1. Bi3S3O2 (I4/mmm), +3% uniaxial strain along [100], other dimensions held: rVV10 E_strained − E_unstrained 7.577 meV/atom, uniaxial tensile stress (negative in compression) 3.654 GPa
2. Ba2BiTaO6 (R-3), +2% biaxial strain in the (10-10) plane, other dimensions held: PBEsol E_strained − E_unstrained 10.41 meV/atom, mean in-plane stress (negative in compression) 5.259 GPa
3. CaO2 (calcium peroxide) (Pna2_1, No. 33), -3% biaxial strain in the (001) plane: vdW-DF-cx E_strained − E_unstrained 11.96 meV/atom, mean in-plane stress (negative in compression) -5.018 GPa
4. rhombohedral aluminium carbide (R-3m, No. 166), -3% biaxial strain in the (10-10) plane, other dimensions held: r²SCAN E_strained − E_unstrained 29.42 meV/atom, mean in-plane stress (negative in compression) -14.62 GPa
5. Zn2Ga2O5 (R3m, No. 160), -3% biaxial strain in the (10-10) plane: MACE-MPA-0 (machine-learned potential) E_strained − E_unstrained 12.83 meV/atom, mean in-plane stress (negative in compression) -6.002 GPa
6. Ta5V (P4/mmm, No. 123), -1.5% uniaxial strain along [110]: PET-OMat-S (machine-learned potential) E_strained − E_unstrained 1.175 meV/atom, uniaxial tensile stress (negative in compression) -1.427 GPa
7. Sr2Ru4Si2AsP (Amm2, No. 38), -3% uniaxial strain along [010], other dimensions held: MACE-MPA-0 (machine-learned potential) E_strained − E_unstrained 13.30 meV/atom, uniaxial tensile stress (negative in compression) -7.758 GPa
8. SrGeP2O8 (C2/m, No. 12), -1% uniaxial strain along [010]: PBEsol E_strained − E_unstrained 0.848 meV/atom, uniaxial tensile stress (negative in compression) -2.227 GPa
9. PtSBr2 (P2_1/m, No. 11), +2% biaxial strain in the (100) plane, other dimensions held: r2SCAN+rVV10 E_strained − E_unstrained 4.955 meV/atom, mean in-plane stress (negative in compression) 1.543 GPa
10. InAlSb2 (R3m), +1.6% uniaxial strain along [11-20]: LDA E_strained − E_unstrained 1.753 meV/atom, uniaxial tensile stress (negative in compression) 1.115 GPa
11. NaCl-type cadmium(II) sulfide, +1.5% uniaxial strain along [001]: PBEsol E_strained − E_unstrained 1.490 meV/atom, uniaxial tensile stress (negative in compression) 1.574 GPa
12. MgCd2Zn4O7 (Cm, No. 8), -0.5% biaxial strain in the (001) plane: r²SCAN E_strained − E_unstrained 0.408 meV/atom, mean in-plane stress (negative in compression) -1.240 GPa
13. Al2GaB2P5 (Cm), +4.5% uniaxial strain along [010]: r²SCAN E_strained − E_unstrained 17.56 meV/atom, uniaxial tensile stress (negative in compression) 7.240 GPa
14. InGa2P3 (I-4m2, No. 119), -1.5% biaxial strain in the (001) plane: PET-OMat-S (machine-learned potential) E_strained − E_unstrained 3.590 meV/atom, mean in-plane stress (negative in compression) -1.728 GPa
15. Ag2Al2SSe3 (C2, No. 5), +1.2% uniaxial strain along [100]: PBEsol E_strained − E_unstrained 0.461 meV/atom, uniaxial tensile stress (negative in compression) 0.541 GPa
16. Mg2CuAlSe4 (I-42m, No. 121), +1.5% biaxial strain in the (100) plane: r2SCAN+D4+SOC E_strained − E_unstrained 1.998 meV/atom, mean in-plane stress (negative in compression) 0.893 GPa